First-principles data

crystal; system; method; remark; log10 of the reaction probability per collision (100 °C, high-pressure limit); log10 of the reaction probability per collision (200 °C, high-pressure limit); log10 of the reaction probability per collision (300 °C, high-pressure limit); log10 of the reaction probability per collision (400 °C, high-pressure limit)
the gas-phase insertion B(CH3)3 + GeH2 → CH3B(CH3)GeH2CH3; -; transition-state theory with Eckart tunneling on ωB97M-V//ωB97X-D3(BJ); "this method missed its lab check on rates; overstated, as the saddle lies below the reactants; may be far slower at low pressure"; -0.2; -0.9; -1.6; -2.0
MoF₅ + CH₃CH(CH₃)OH → Mo(CH₃CH(CH₃)O)F₄ + HF (protonolysis, gas phase); -; transition-state theory with Eckart tunneling on ωB97M-V//ωB97X-D3(BJ); "this method missed its lab check on rates; overstated, as the saddle lies below the reactants"; -2.6; -3.4; -3.9; -4.3
gas-phase protolysis TaHCp2Cl2 + HCl → TaCp2Cl3 + H2; -; transition-state theory with Eckart tunneling on ωB97M-V//ωB97X-D3(BJ); this method missed its lab check on rates; -19.0; -15.9; -13.9; -12.5
gas-phase reaction MoH2Cp2 + SiH(OSiH3)3 → MoH(Si(OSiH3)3)Cp2 + H2; "second reactant: a molecular model of a hydride; surface modeled: silica"; transition-state theory with Eckart tunneling on ωB97M-V//ωB97X-D3(BJ); not checked against measurements; -30.1; -24.9; -21.4; -18.9